formula  space group  system  functional  remark  result
Cs2TaBr6 (0001) surface  P-3m1  d_slab = 6.3 Å  DFT-r2SCAN  -  density of states within about 0.2 eV of the Fermi level 1.236 states/eV per atom
La3PSe2  Immm  -  DFT (LDA)  -  density of states within about 0.2 eV of the Fermi level 0.479 states/eV per atom
Au2In  I4/mcm  (101) surface, 11.4 Å film  DFT-PBEsol  -  density of states within about 0.2 eV of the Fermi level 0.416 states/eV per atom
V2W  P63/mmc  (10-10) surface, 12.7 Å film  DFT (LDA)  -  density of states within about 0.2 eV of the Fermi level 0.938 states/eV per atom
SrZnSn2 (010) surface  P21/m  d_slab = 11.3 Å  DFT-HSE06  -  density of states within about 0.2 eV of the Fermi level 0.342 states/eV per atom
MgScNi (001) surface  Cmcm  d_slab = 3.8 Å  mBEEF  -  density of states within about 0.2 eV of the Fermi level 0.853 states/eV per atom
ScNiP (010) surface  Pnma  d_slab = 3.7 Å  vdW-DF3-opt2  -  density of states within about 0.2 eV of the Fermi level 0.701 states/eV per atom
PtFeO2  -  thin film exposing the (11-20) face, ~8 Å thick, indexed on the ordered crystal's axes, outermost Fe replaced by Cr  BEEF-vdW  -  density of states within about 0.2 eV of the Fermi level 0.714 states/eV per atom; spin polarisation near the Fermi level -37.17 %; largest spin moment on one atom 2.613 μB
VS  Pnma  (010) surface, 6.3 Å film  DFT-HSE06  -  density of states within about 0.2 eV of the Fermi level 0.455 states/eV per atom
Cu3Sn (10-10) surface  P63/mmc  d_slab = 9.5 Å  DFT-r2SCAN  doubtful  density of states within about 0.2 eV of the Fermi level 0.357 states/eV per atom
CsRu2As2  I4/mmm  -  WC  -  density of states within about 0.2 eV of the Fermi level 0.685 states/eV per atom
RhPt2Al4  R-3m  -  r2SCAN+SOC  -  density of states within about 0.2 eV of the Fermi level 0.132 states/eV per atom
HfTaAg  P4/nmm  (001) surface, 9.6 Å film  DFT-PBEsol  -  density of states within about 0.2 eV of the Fermi level 1.246 states/eV per atom
Rh3PtAl4  P4/mmm  (110) surface, 10.4 Å film  r2SCAN+SOC  -  density of states within about 0.2 eV of the Fermi level 0.360 states/eV per atom
Sc2Co2Si  Immm  -  HISS  -  density of states within about 0.2 eV of the Fermi level 0.550 states/eV per atom
Ti6AuAs2 (10-10) surface  P-62m  d_slab = 18.2 Å  DFT-HSE06  -  density of states within about 0.2 eV of the Fermi level 0.655 states/eV per atom